4H-SiC, point defect Co_Si, 4H polytype, charge -1, spin 2, on the hexagonal site of Si, about Cs symmetry, nucleus: C with 3 Si at 1.84 to 1.86 Å and 1 Co at 1.98 Å, 1.98 Å from the atom with the most spin, mean of 3 alike
functional: HSE
remark: the ground state is unsure
isotropic ¹³C hyperfine coupling constant: 8.75 MHz
¹³C anisotropic hyperfine parameter b (A∥ = a + 2b): 4.06 MHz
integrated spin magnetization in the atom's Voronoi volume: 0.181 electrons
PAW-sphere s spin population of the atom: 0.007 electrons
p-projected spin magnetization within the atom's PAW sphere: 0.087 electrons